Formula; Space group; Theory; Atomic volume [Å^3/atom]
YSnSbO6; P312, #149; r²SCAN; 13.1
WMoO6; R3, #146; r²SCAN+U; 13.4
CsLi3O2; P-3m1, #164; r²SCAN; 12.3
Nb2Mo2O11; C2/m, #12; r²SCAN+rVV10; 13.1